| compound | symmetry | theory | result |
|---|---|---|---|
| LiFeAlH6 | P63 | r2SCAN + SOC | valence spin splitting 0.00 meV; conduction spin splitting 0.00 meV |
| rubidium sodium silver arsenide (Rb$_3$NaAg$_2$As$_2$) | Pm | r2SCAN + SOC | valence spin splitting 3 meV; valence spin splitting coefficient α 0.07 eV Å; conduction spin splitting 0.00 meV; conduction spin splitting coefficient α 0.19 eV Å |
| cesium rubidium copper oxide (CsRb$_2$CuO$_2$) | Pnnm | r2SCAN + SOC | valence spin splitting 0.00 meV; valence spin splitting coefficient α 0.00 eV Å; conduction spin splitting 0.00 meV; conduction spin splitting coefficient α 0.00 eV Å |
| Ba$_2$ZnGeO | P2$_1$/m | r2SCAN + SOC | valence spin splitting 0.00 meV; valence spin splitting coefficient α 0.00 eV Å; conduction spin splitting 0.00 meV; conduction spin splitting coefficient α 0.00 eV Å |
| K3ScSb2O6 | P-3m1 | r2SCAN + SOC | valence spin splitting 0.00 meV; valence spin splitting coefficient α 0.00 eV Å; conduction spin splitting 0.00 meV; conduction spin splitting coefficient α 0.00 eV Å |
| monoclinic BaCaGeS₄ | P2₁/m | r2SCAN + SOC | valence spin splitting 0.00 meV; valence spin splitting coefficient α 0.00 eV Å; conduction spin splitting 0.00 meV; conduction spin splitting coefficient α 0.00 eV Å |
| Zn2Sc2O5 | R3m | r2SCAN + SOC | valence spin splitting 0.00 meV; conduction spin splitting 15 meV |
| thallium silver strontium fluoride (TlAgSrF$_6$) | P4$_2$nm | r2SCAN + SOC | valence spin splitting 0.00 meV; conduction spin splitting 0.00 meV |
| Bi(TeO3)F | P21/m | r2SCAN + SOC | valence spin splitting 0.00 meV; valence spin splitting coefficient α 0.00 eV Å; conduction spin splitting 0.00 meV; conduction spin splitting coefficient α 0.00 eV Å |
| Tl$_2$Sr(SeO$_3$)$_2$ | C2/m | r2SCAN + SOC | valence spin splitting 0.00 meV; valence spin splitting coefficient α 0.00 eV Å; conduction spin splitting 0.00 meV; conduction spin splitting coefficient α 0.00 eV Å |
| TlYOSe | P4/nmm | r2SCAN + SOC | valence spin splitting 0.00 meV; valence spin splitting coefficient α 0.00 eV Å; conduction spin splitting 0.00 meV; conduction spin splitting coefficient α 0.00 eV Å |
| strontium aluminum phosphide (Sr$_3$Al$_2$P$_4$) | C2/c | r2SCAN + SOC | valence spin splitting 0.00 meV; valence spin splitting coefficient α 0.00 eV Å; conduction spin splitting 0.00 meV; conduction spin splitting coefficient α 0.00 eV Å |
| C$_{10}$H$_{12}$N$_2$O$_3$S | P$\bar{1}$ | r2SCAN + SOC | valence spin splitting 0.00 meV; valence spin splitting coefficient α 0.00 eV Å; conduction spin splitting 0.00 meV; conduction spin splitting coefficient α 0.00 eV Å |
| ThPoO | P4/nmm | r2SCAN + SOC | valence spin splitting 0.00 meV; valence spin splitting coefficient α 0.00 eV Å; conduction spin splitting 0.00 meV; conduction spin splitting coefficient α 0.00 eV Å |
| Rb3Tl3ZnF8 | R-3m | r2SCAN + SOC | valence spin splitting 0.00 meV; valence spin splitting coefficient α 0.00 eV Å; conduction spin splitting 0.00 meV; conduction spin splitting coefficient α 0.00 eV Å |
| afwillite (Ca$_3$Si$_2$O$_6$(OH)$_2$·2H$_2$O) | - | r2SCAN + SOC | valence spin splitting 0.00 meV; conduction spin splitting 0.00 meV |